Computed values

We ran r²SCAN+rVV10 on a neutral tellurium-on-nickel antisite (Te_Ni) in NiTeO2 [#166] (32 atoms per supercell) and found that its density of states within about 0.4 eV of the Fermi level is 0.172 states/eV per atom, its spin polarisation near the Fermi level is 3.34 % and its largest spin moment on one atom is 1.650 μB.
When Ir substituting for Rh in InRhF6 [R-3] (1 in 4) is calculated with mTASK, the calculated widest gap near the Fermi level is 1.862 eV and the calculated gap between filled and empty levels is 1.862 eV.
We ran PET-OMat-S+D3(BJ) (machine-learned potential) on ZrBrCl [#11] and found that its formation energy is -1.74 eV per atom.
When Sc substituting for Zr (site 1 of 2) in Ti2Zr2MoC5 [R3m] (1 in 8) is calculated with r²SCAN+SOC, the density of states within about 0.4 eV of the Fermi level is 0.226 states/eV per atom.
We ran DFT-HSE06 on the (001) facet of ZrGe3 [#63] (t_film = 11.5 Å) (remark: doubtful: it includes the strain energy of another functional's geometry) and found that its surface energy is 1.06 J/m².
We ran DFT-r2SCAN on a 2D form of CrMnSe4 and found that its work function is 5.90 eV.
We ran PBEsol+DMFT on Co4Ni5 [I4/mmm] and found that its largest lasting moment of a d shell in the paramagnet is 1.059 μB, its largest instantaneous moment of a d shell is 1.688 μB and its mass enhancement of the quasiparticles is 2.535.
When the (10-10) surface of 2H-CuAlO2 [P63/mmc] (7.4 Å film) is calculated with PBEsol+U (remark: doubtful: it includes the strain energy of another functional's geometry), the surface energy is 1.29 J/m².
When antimony at the tin position (Sb_Sn) in SnGe11 [#146] (on 1 of 4 sublattice sites) is calculated with GFN1-xTB (tight binding), the density of states within about 0.4 eV of the Fermi level is 0.184 states/eV per atom.
When the neutral germanium vacancy (V_Ge) (site 2 of 7) in Ge7Si [#11] (64 atoms per supercell) is calculated with DFT-PBEsol, the calculated gap between filled and empty levels is 0.000 eV.
We ran LAK on the neutral mercury vacancy (V_Hg) (next to 1 Se and 3 Te) in Hg2ZnSeTe2 [#156] (24-atom supercell, referenced to the pure elements) (remark: doubtful: it includes the strain energy of another functional's geometry) and found that its formation energy is 0.24 eV.
We ran r²SCAN+SOC on a neutral hydrogen interstitial (H_i) in Cd4Zn2Se5Te [#8] (36-atom supercell, referenced to the pure elements) (remark: doubtful: it includes the strain energy of another functional's geometry) and found that its formation energy is 2.28 eV.
We ran DFT-HSE06 on the neutral selenium vacancy (V_Se) in a sheet of PtSe2Br2 (20 atoms per supercell) and found that its calculated widest gap near the Fermi level is 0.638 eV and its calculated gap between filled and empty levels is 0.488 eV.
When mercury at the indium position (Hg_In) (site 3 of 4) in In4Sn3O12 [#1] (on 1 of 8 sublattice sites) is calculated with DFT-HSE06, the substitution energy is 4.94 eV.
We ran DFT-HSE06 on the (010) facet of NiCu2Al2 [#8] (t_film = 7.1 Å) (remark: doubtful) and found that its density of states within about 0.2 eV of the Fermi level is 0.240 states/eV per atom.
We ran DFT-HSE06 on the (10-10) surface of La2Ir [P-3m1] (10.9 Å film) and found that its work function is 2.59 eV.